Fm-3m Mg2Si(110) on R-3c LaAlO3(10-14) by r2SCAN+rVV10 with HSE06 band edges → valence offset (film less substrate) 4.25 eV, conduction offset (film less substrate) -0.458 eV
tetragonal HfO$_2$(101) covered by rhombohedral RbErS$_2$(0001) by r2SCAN+rVV10 with HSE06 band edges (remark: 4f levels left out) → valence offset (film less substrate) 5.49 eV, conduction offset (film less substrate) 2.35 eV
tetragonal CuGaSe$_2$(110) covered by cubic Na$_2$S(111), fit 2 by r2SCAN+rVV10 with HSE06 band edges → valence offset (film less substrate) -1.41 eV, conduction offset (film less substrate) 0.809 eV
zinc-blende BeTe(110) covered by orthorhombic InS(010) by r2SCAN+rVV10 with HSE06 band edges → valence offset (film less substrate) -0.563 eV, conduction offset (film less substrate) -1.06 eV
R-3m Bi2Te2S(0001) on Pca21 HfO2(100) by r2SCAN+rVV10 with HSE06 band edges → valence offset (film less substrate) 3.08 eV, conduction offset (film less substrate) -2.73 eV
cubic PbSe(100) covered by orthorhombic BaZnF$_4$(010) by r2SCAN+rVV10 with HSE06 band edges → valence offset (film less substrate) -4.91 eV, conduction offset (film less substrate) 1.95 eV
F-43m AlAs(110) on P-3m1 CaCd2P2(10-11) by r2SCAN+rVV10 with HSE06 band edges → valence offset (film less substrate) -0.502 eV, conduction offset (film less substrate) -0.140 eV
cubic GaSb(100) covered by cubic NaBr(100), fit 2 by r2SCAN+rVV10 with HSE06 band edges → valence offset (film less substrate) -3.43 eV, conduction offset (film less substrate) 1.29 eV
cubic InP(111)B covered by rhombohedral SnSb$_2$Te$_4$(0001) by r2SCAN+rVV10 with HSE06 band edges → valence offset (film less substrate) 0.0128 eV, conduction offset (film less substrate) -1.15 eV
P41212 TeO2(101) on I41/amd ScVO4(110) by r2SCAN+rVV10 with HSE06 band edges → valence offset (film less substrate) 1.32 eV, conduction offset (film less substrate) 1.31 eV
δ-ZnCl$_2$(100) covered by cubic GeTe(111), fit 2 by r2SCAN+rVV10 with HSE06 band edges → valence offset (film less substrate) 2.91 eV, conduction offset (film less substrate) -2.38 eV
tetragonal CuInSe$_2$(110) covered by cubic GaAs(110) by r2SCAN+rVV10 with HSE06 band edges → valence offset (film less substrate) 0.242 eV, conduction offset (film less substrate) 0.807 eV
orthorhombic MoO$_3$(100) covered by tetragonal AuI(001) by r2SCAN+rVV10 with HSE06 band edges → valence offset (film less substrate) 2.71 eV, conduction offset (film less substrate) 1.61 eV
rhombohedral Al$_2$O$_3$(0001) covered by rhombohedral Ge$_4$As$_2$Te$_7$(0001) by r2SCAN+rVV10 with HSE06 band edges → valence offset (film less substrate) 2.12 eV
cuprite Cu$_2$O(110) covered by monoclinic ZrS$_3$(001) by r2SCAN+rVV10 with HSE06 band edges → valence offset (film less substrate) -1.07 eV, conduction offset (film less substrate) -1.06 eV
orthorhombic MoO$_3$(100) covered by hexagonal MoTe$_2$(0001) by r2SCAN+rVV10 with HSE06 band edges → valence offset (film less substrate) 2.81 eV, conduction offset (film less substrate) 0.811 eV
hexagonal PbI$_2$(0001) [4H polytype] covered by orthorhombic MoO$_3$(100) by r2SCAN+rVV10 with HSE06 band edges → valence offset (film less substrate) -2.79 eV, conduction offset (film less substrate) -1.79 eV
P213 ZrOS(110) on P42/mnm SnO2(100) by r2SCAN+rVV10 with HSE06 band edges → valence offset (film less substrate) 1.97 eV, conduction offset (film less substrate) 2.60 eV
Pmn21 AgCu2PS4(010) on I-42d CuAlS2(101) by r2SCAN+rVV10 with HSE06 band edges → valence offset (film less substrate) 0.0828 eV, conduction offset (film less substrate) -0.559 eV
cubic InP(111)A covered by cubic BaF$_2$(111), fit 3 by r2SCAN+rVV10 with HSE06 band edges → valence offset (film less substrate) -5.49 eV, conduction offset (film less substrate) 1.96 eV
trigonal SiO$_2$(10-10) covered by β-TeO$_3$(01-12) by r2SCAN+rVV10 with HSE06 band edges → valence offset (film less substrate) 0.122 eV, conduction offset (film less substrate) -4.60 eV
I-42m Cu2HgGeS4(103) on I-42d CuGaS2(103), fit 2 by r2SCAN+rVV10 with HSE06 band edges → valence offset (film less substrate) 0.105 eV, conduction offset (film less substrate) -0.995 eV
cubic SrTiO$_3$(110) covered by tetragonal CuAlS$_2$(101) by r2SCAN+rVV10 with HSE06 band edges → valence offset (film less substrate) 2.44 eV, conduction offset (film less substrate) 2.24 eV
tetragonal CuInS$_2$(101) covered by trigonal Pr$_2$O$_2$Se(01-11) by r2SCAN+rVV10 with HSE06 band edges (remark: 4f levels left out) → valence offset (film less substrate) -0.0188 eV, conduction offset (film less substrate) 1.80 eV
cubic Cu$_3$NbS$_4$(100) covered by tetragonal BiOF(001) by r2SCAN+rVV10 with HSE06 band edges → valence offset (film less substrate) -2.18 eV, conduction offset (film less substrate) -0.552 eV
cubic PbTiO$_3$(110) covered by rhombohedral SrCN$_2$(01-12), fit 2 by r2SCAN+rVV10 with HSE06 band edges → valence offset (film less substrate) 0.0764 eV, conduction offset (film less substrate) 1.78 eV
Pnma SrZnO2(001) on Pnma LaBO3(011) by r2SCAN+rVV10 with HSE06 band edges → valence offset (film less substrate) 1.25 eV, conduction offset (film less substrate) -1.62 eV
cubic GaP(110) covered by cubic CaTe(100) by r2SCAN+rVV10 with HSE06 band edges → valence offset (film less substrate) 0.394 eV, conduction offset (film less substrate) 0.205 eV
Cm InGa3N4(010) [wurtzite (11-20)] on Cmc21 Ca3Ti2O7(100), fit 2 by r2SCAN+rVV10 with HSE06 band edges → valence offset (film less substrate) 2.44 eV, conduction offset (film less substrate) 0.592 eV
cubic Si(111) covered by orthorhombic Ca$_3$VN$_3$(010) by r2SCAN+rVV10 with HSE06 band edges → valence offset (film less substrate) -0.663 eV, conduction offset (film less substrate) 0.129 eV
α-BaCu$_2$S$_2$(100) covered by cubic PbS(100) by r2SCAN+rVV10 with HSE06 band edges → valence offset (film less substrate) 0.457 eV, conduction offset (film less substrate) -1.13 eV
tetragonal MgF$_2$(100) covered by tetragonal TeO$_2$(101) by r2SCAN+rVV10 with HSE06 band edges → valence offset (film less substrate) 3.42 eV, conduction offset (film less substrate) -2.08 eV